formula & symmetry & method & static dielectric constant κ \\
\hline
scandium rhodium telluride (ScRhTe) & F-43m, No. 216 & r²SCAN & 20.3 \\
Rb3Nb(O2)4 & I-42m & r²SCAN & 8.2 \\